DFT results

Q: What does LDA give for polar orthorhombic Hf0.5Zr0.5O2 (space group 29) with cation-site Al at 6.25% and compensating O vacancies on 1.56% of the O sublattice (biaxially strained (-2%) (001) film, single Hf15Zr15Al2O63 SQS, coherent polarization reversal through the tetragonal structure) (remark: not checked against measurements)?
A: The polarization reversal barrier is 56.6 meV per formula unit, the ΔE between final and initial polarization states, E_final − E_initial, with dopants kept on their original sites is 42.9 meV per formula unit and the switched charge density along c divided by two (P_s) is 53.1 μC/cm2.

Q: What does HSE06 on r2SCAN+rVV10 geometries give for wurtzite AlN with Mg on 12.5% of the cation sites and Zr on 12.5% of the cation sites (stress-free, one quasi-random Al36Mg6Zr6N48 cell, lowest unconstrained path found for polarization reversal in 48 formula units) (remark: not checked against measurements)?
A: The polarization reversal barrier is 62.5 meV per formula unit.

Q: What does PBEsol give for polar orthorhombic (Pca21) HfO2 with Al on 6.25% of the cation sites and compensating vacancies on 1.56% of the O sites, with the dopants filling adjacent cation planes in turn, normal to the polar phase's c axis (stress-free, Hf30Al2O63 cell, lowest unconstrained path found for polarization reversal in 32 formula units) (remark: not checked against measurements)?
A: The polarization reversal barrier is 51.1 meV per formula unit.

Q: What does PBEsol give for polar orthorhombic Hf0.25Zr0.75O2 (space group 29) with a cation-site Ce fraction of 3.12% (stress-free cell, one SQS of composition Zr24Hf7CeO64, uniform +P to -P reversal, polar ↔ spacer layers) (remark: not checked against measurements; another path to the same state is lower)?
A: The polarization reversal barrier is 98.9 meV per formula unit.

Q: What does r²SCAN give for polar orthorhombic HfO2 (space group 29) with cation-site Er at 12.5% and compensating O vacancies on 3.12% of the O sublattice (zero pressure, single Hf28Er4O62 SQS realization, uniform (no nucleation or domain walls) switching through the tetragonal phase) (remark: not checked against measurements)?
A: The polarization reversal barrier is 42.1 meV per formula unit, the ΔE between final and initial polarization states, E_final − E_initial, with dopants kept on their original sites is 34.9 meV per formula unit and the switched charge density along c divided by two (P_s) is 37.3 μC/cm2.

Q: What does r2SCAN+rVV10 give for polar orthorhombic (space group No. 29) ZrO2 with Si on 6.25% of cation sites, the dopants arranged to fill adjacent cation planes normal to c in turn (zero stress, Zr30Si2O64 supercell, homogeneous polarization switching via the tetragonal phase) (remark: not checked against measurements; the path passes a structure below both polar states)?
A: The polarization reversal barrier is 3.1 meV per formula unit.

Task: estimate the r²SCAN result for layer-ordered wurtzite GaN with Sc on 16.7% of cation sites, all in every second (0001) cation layer (unstressed, Ga40Sc8N48 simulation cell, collective (uniform) polarization switching through a layered hexagonal intermediate structure) (remark: not checked against measurements).
Answer: polarization reversal barrier 354.5 meV per formula unit and ΔE between final and initial polarization states, E_final − E_initial, with dopants kept on their original sites 0.2 meV per formula unit

Q: What does HSE06 on r2SCAN+rVV10 geometries give for wurtzite Al0.83Sc0.17N doped with 50% Ga on the cation sites (stress-free, single Ga24Al16Sc8N48 special quasirandom structure, collective polarization reversal through the hexagonal-BN-like intermediate) (remark: not checked against measurements)?
A: The polarization reversal barrier is 288.0 meV per formula unit.

Task: estimate the r2SCAN+rVV10 result for polar orthorhombic (Pca2_1) Hf0.5Zr0.5O2, La on 3.12% of cation sites, Ga on 3.12% of cation sites, compensating O vacancies on 1.56% of O sites (zero pressure, single Hf15Zr15LaGaO63 SQS realization, uniform (no nucleation or domain walls) switching through the tetragonal phase) (remark: not checked against measurements; the tetragonal structure is distorted).
Answer: polarization reversal barrier 49.1 meV per formula unit, ΔE between final and initial polarization states, E_final − E_initial, with dopants kept on their original sites 26.4 meV per formula unit and switched charge density along c divided by two (P_s) 48.0 μC/cm2

Task: estimate the r2SCAN+rVV10 result for HfO2:(Sc,Ta) in the polar Pca2₁ phase, on 12.5% and 12.5% of cation sites respectively (stress-free cell, one SQS of composition Hf24Sc4Ta4O64, uniform +P to -P reversal, polar ↔ spacer layers) (remark: not checked against measurements).
Answer: polarization reversal barrier 74.2 meV per formula unit, ΔE between final and initial polarization states, E_final − E_initial, with dopants kept on their original sites 1.9 meV per formula unit and switched charge density along c divided by two (P_s) 54.7 μC/cm2

Q: What does LDA give for Pca2₁ ZrO2 with Ge on 12.5% of the cation sites, clustered on neighbouring sites (zero stress, Zr28Ge4O64 supercell, homogeneous switching with the polar and spacer layers exchanging roles) (remark: not checked against measurements)?
A: The polarization reversal barrier is 13.5 meV per formula unit, the ΔE between final and initial polarization states, E_final − E_initial, with dopants kept on their original sites is 6.3 meV per formula unit and the switched charge density along c divided by two (P_s) is 39.9 μC/cm2.

Task: estimate the PBEsol result for polar orthorhombic Hf0.5Zr0.5O2 (space group 29) with cation-site Gd at 6.25% and compensating O vacancies on 1.56% of the O sublattice (uniform switching with polar-spacer interchange, (111) film, ε_biax = -1%, one quasirandom Hf15Zr15Gd2O63 cell) (remark: not checked against measurements).
Answer: polarization reversal barrier 46.5 meV per formula unit, ΔE between final and initial polarization states, E_final − E_initial, with dopants kept on their original sites 20.0 meV per formula unit and switched charge density along c divided by two (P_s) 50.8 μC/cm2

Q: What does HSE06 on r2SCAN+rVV10 geometries give for polar orthorhombic Hf0.5Zr0.5O2 (space group 29) with cation-site Fe at 18.8% and compensating O vacancies on 4.69% of the O sublattice (zero pressure, single Hf13Zr13Fe6O61 SQS realization, uniform (no nucleation or domain walls) switching through the tetragonal phase) (remark: not checked against measurements; an electronic state is unsure; the tetragonal structure is no minimum here, so the path may pass by others)?
A: The polarization reversal barrier is 33.4 meV per formula unit.

Task: estimate the r²SCAN result for polar orthorhombic ZrO2 (space group 29) with cation-site Ba at 3.12% and compensating O vacancies on 1.56% of the O sublattice ((001) thin film, in-plane biaxial strain -2%, one Zr31BaO63 quasirandom supercell, homogeneous ferroelectric switching along the Pbcm path in which O²⁻ penetrates the cation planes) (remark: not checked against measurements).
Answer: polarization reversal barrier 119.9 meV per formula unit, ΔE between final and initial polarization states, E_final − E_initial, with dopants kept on their original sites -0.1 meV per formula unit and switched charge density along c divided by two (P_s) 62.1 μC/cm2

Task: estimate the r2SCAN+rVV10 result for the polar Pca2₁ phase of HfO2 with 3.12 cat.% Ta and N on 1.56% of anion sites (zero pressure, single Hf31TaO63N SQS realization, uniform (no nucleation or domain walls) switching through the tetragonal phase) (remark: not checked against measurements).
Answer: polarization reversal barrier 85.8 meV per formula unit, ΔE between final and initial polarization states, E_final − E_initial, with dopants kept on their original sites -0.3 meV per formula unit and switched charge density along c divided by two (P_s) 54.0 μC/cm2

Q: What does PBEsol give for wurtzite GaN doped with 41.7% Sc on the cation sites ((0001) film under +3% biaxial strain, one quasirandom Ga28Sc20N48 supercell, lowest of the unconstrained polarization-reversal paths found, 48 f.u. reversed) (remark: not checked against measurements)?
A: The polarization reversal barrier is 46.3 meV per formula unit.